[GGA-PBEsol] ReOs3B4 [P-6m2, hexagonal]: E_form = -0.3 eV atom⁻¹
[r2SCAN+rVV10] PbSb2F12 [Pa-3, cubic]: E_form = -2.6 eV atom⁻¹
[r2SCAN+rVV10] CuGaSiSe4 [I-4]: E_form = -0.5 eV atom⁻¹
[r2SCAN+D4] tetragonal BiOI [P4/nmm, tetragonal]: E_form = -1.1 eV atom⁻¹
[r²SCAN] B2 LuIr [Pm-3m, cubic]: E_form = -1.0 eV atom⁻¹ [measured: formation enthalpy = -0.886 eV/atom (298 K, high temperature calorimetry)]
[GGA-PBE] CoO2 [P-3m1, trigonal]: E_form = -0.9 eV atom⁻¹
[r2SCAN+rVV10] Tl2Pb3Cl12 [P-3]: E_form = -1.2 eV atom⁻¹
[r2SCAN+rVV10] CsAlS2 [I-42d, tetragonal]: E_form = -1.5 eV atom⁻¹